First-principles data

According to PBEsol, MgMn3Te4 (P-43m) (remark: not the ground state) has a bulk modulus of 42 GPa.

According to HSE06, Heusler GdAg2In has a density of states within about 0.2 eV of the Fermi level of 0.275 states/eV per atom, a spin polarisation near the Fermi level of -15.73 % and a largest spin moment on one atom of 7.120 μB.

At the MS-B86bl level, ZrTaV4 (Pmma) shows a density of states within about 0.4 eV of the Fermi level of 1.430 states/eV per atom.

At the r2SCAN+D3(BJ) level, Nb3Te2 (I4/mmm) (+1.5% axial strain in the [110] direction) shows a volume of 22.4 Å³ per atom.

At the HSE03 level, Pd8AgAu (P2/m) shows a computed band gap of 0.00 eV.

At the vdW-DF3-opt2 level, SrAuAs (P-6m2) (1 GPa) shows a density of states within about 0.2 eV of the Fermi level of 0.143 states/eV per atom.

At the r2SCANh level, Ag2HfSO6 (Fm-3m) (at 5 GPa) shows a computed band gap of 3.69 eV.

According to PBEsol, La2CoIn8 (P4/mmm) (remark: without LO-TO splitting) has a top optical phonon of 181 cm⁻¹.

At the WC level, Ca2Si3O8 (C2/m) shows a hole mass (harmonic mean over directions) of 2.333 m_e.

At the RPA@r2SCAN level, CuVF6 (R-3) shows an energy of formation of -2.34 eV per atom.

According to PBEsol+DMFT, Ti2SiMoC4 (P3m1) has a largest lasting moment of a d shell in the paramagnet of 0.224 μB, a largest instantaneous moment of a d shell of 1.758 μB and a mass enhancement of the quasiparticles of 1.114.

According to r2SCAN, Pb2MgS3 (Amm2) has a density of 5.940 g/cm³, a mean distance to the nearest neighbour of 2.617 Å, a lattice constant a of 12.32 Å, a lattice constant b of 3.944 Å, a lattice constant c of 12.30 Å and a mean distance from the Mg site to its first shell of neighbours of 2.429 Å.

According to LDA+U, KBiZr2O6 (R3) has a mean electron mass of 0.58 electron masses.

At the r2SCAN+rVV10 level, Ru2CoAgAl6 (Amm2) shows a volume of 13.7 Å³ per atom.

According to HSE06, BeGePSb (Cc) (remark: without LO-TO splitting) has a top optical phonon of 601 cm⁻¹.

At the PET-OMat-S (machine-learned potential) level, AgSbSn (R-3m) (remark: doubtful: it relaxed to a cell whose proportions differ from the given one's by over 8%) shows a lowest optical phonon at the zone centre (negative if imaginary) of 33.94 cm⁻¹.

At the MACE-MPA-0 (machine-learned potential) level, ReNi4Pd2Zn (P-4m2) shows an energy of formation of -0.05 eV per atom.

At the WC level, MoCo4Al5 (P4/mmm) ((001) plane strained biaxially by -2.4%) shows a density of states within about 0.2 eV of the Fermi level of 0.504 states/eV per atom.

According to PBEsol, Na2O (P4_2/mnm) has a computed band gap of 1.04 eV.

At the PET-MAD-S 1.6 (machine-learned potential) level, Pd5Zn3 (Cmmm) ((010) plane strained biaxially by +1.5%) shows an energy relative to the unstrained cell of 3.420 meV/atom and a mean in-plane stress, positive in tension of 2.501 GPa.

According to RPA@r2SCAN, Nb2GeSe2 (R-3m) has an energy of formation of -0.58 eV per atom.

According to r2SCAN, Pd2AuAgSn4 (P-3m1) (+1.5% axial strain in the [0001] direction) has a lattice constant a of 4.161 Å, a lattice constant c of 11.48 Å, a density of 9.572 g/cm³, a mean distance to the nearest neighbour of 2.768 Å, a shortest distance from Sn to its first shell of neighbours of 2.729 Å and a longest distance from Sn to its first shell of neighbours of 2.872 Å.

At the r2SCAN+rVV10 level, Ti3NbSe3Te5 (P3m1) shows a density of states within about 0.4 eV of the Fermi level of 0.474 states/eV per atom.

According to PBEsol, Sc2MnGa (P4/mmm) has a net moment of 0.28 μB per atom.